DFT results

At the LAK on r2SCAN geometries level, an O atom (bonded to 1 In and 2 Ga; 3.19 Å from the defect) at an O vacancy holding two H (charge 0; as two H on metals; the missing O was bonded to 3 Ga; nearest metals Ga at 1.9 Å, Ga at 2.3 Å, Ga at 2.7 Å, Ga at 3.0 Å and Ga at 3.3 Å) in amorphous oxide of In and Ga in the atomic ratio 1:2 (remark: such values missed their lab check; a learned potential made the glass; includes a lasting rearrangement of the glass) shows a quadrupole coupling C_Q of ¹⁷O of 5.61 MHz.
At the LAK on r2SCAN geometries level, an O atom (bonded to 1 In and 3 Zn; 3.11 Å from the defect) at interstitial H (charge -1; as a hydroxyl; nearest metals Zn at 2.2 Å, Zn at 2.4 Å, In at 2.5 Å, Zn at 2.7 Å and In at 2.7 Å) in amorphous 5:1:6 indium-gallium-zinc oxide (remark: such values missed their lab check; a learned potential made the glass; it may ionize in a larger cell; metals trap two of the electrons, and in HSE06 such forms are almost never as stable as charge +1; the sign means little, as η is near 1) shows a quadrupole coupling C_Q of ¹⁷O of -3.21 MHz.
At the LAK on r2SCAN geometries level, an O atom (bonded to 1 In, 1 Ga and 2 Zn; 2.75 Å from the defect) at an O vacancy holding two H (charge 0; as two H on metals; the missing O was bonded to 2 In and 2 Zn; nearest metals Zn at 1.8 Å, In at 2.2 Å, In at 2.4 Å, Zn at 2.6 Å and Ga at 3.3 Å) in amorphous 1:1:2 indium-gallium-zinc oxide (remark: such values missed their lab check; a learned potential made the glass) shows a quadrupole coupling C_Q of ¹⁷O of 1.67 MHz.
According to HSE06 on r2SCAN geometries, an O atom (bonded to 3 In and 1 Zn; 3.46 Å from the defect) at interstitial H (charge -1; as a hydroxyl; nearest metals In at 2.6 Å, In at 2.8 Å, In at 2.8 Å, In at 2.8 Å and In at 2.8 Å) in amorphous In-Zn oxide (In:Zn = 5:1) (remark: such values missed their lab check; a learned potential made the glass; it may ionize in a larger cell; metals trap two of the electrons, and in HSE06 such forms are almost never as stable as charge +1; includes a lasting rearrangement of the glass) has a quadrupole coupling C_Q of ¹⁷O of 3.61 MHz.
According to HSE06 on r2SCAN geometries, an O atom (bonded to 2 In and 2 Zn at 1.98 to 2.31 Å) in amorphous oxide of In and Zn in the atomic ratio 1:1 (melt-quench model no. 5, without defects) (remark: such values missed their lab check; a learned potential made the glass) has a quadrupole coupling C_Q of ¹⁷O of 1.86 MHz.
At the DFT (r2SCAN) level, an O atom (bonded to 1 In and 2 Ga at 1.82 to 2.05 Å) in amorphous oxide of In and Ga in the atomic ratio 1:5 (melt-quench model no. 8, without defects) (remark: such values missed their lab check; a learned potential made the glass) shows a quadrupole coupling C_Q of ¹⁷O of 4.57 MHz and a field-gradient asymmetry η of 0.09.
According to LAK on r2SCAN geometries, an O atom (bonded to 3 Ga and 1 Zn; to 2 Ga and 1 Zn without the defect; 2.95 Å from the defect) at interstitial H (charge -1; as a hydroxyl; nearest metals Ga at 2.5 Å, Ga at 2.5 Å, Ga at 2.5 Å, Zn at 2.6 Å and Ga at 3.2 Å) in amorphous oxide of Ga and Zn in the atomic ratio 5:1 (remark: such values missed their lab check; a learned potential made the glass; metals trap two of the electrons) has a quadrupole coupling C_Q of ¹⁷O of -2.69 MHz.
According to DFT (r2SCAN), an O atom (bonded to 2 Ga and 1 Zn; 2.92 Å from the defect) at an O vacancy holding one H (charge +1; as H on metal; the missing O was bonded to 2 Ga and 1 Zn; nearest metals Ga at 1.8 Å, Zn at 2.0 Å, Ga at 2.8 Å, Ga at 3.5 Å and Ga at 3.6 Å) in amorphous oxide of Ga and Zn in the atomic ratio 1:1 (remark: such values missed their lab check; a learned potential made the glass) has a quadrupole coupling C_Q of ¹⁷O of 5.73 MHz and a field-gradient asymmetry η of 0.34.